{"compound": "(110)-oriented Ti₂Al₃ surface", "space_group": "P4/m", "system": "d_slab = 17.7 Å", "method": "DFT (PBEsol)", "γ_surf [J/m^2]": 2.39}
{"compound": "(100)-oriented CaMgTaN₃ surface", "space_group": "P2₁/m", "system": "d_slab = 11.5 Å", "method": "DFT (PBEsol)", "γ_surf [J/m^2]": 2.12}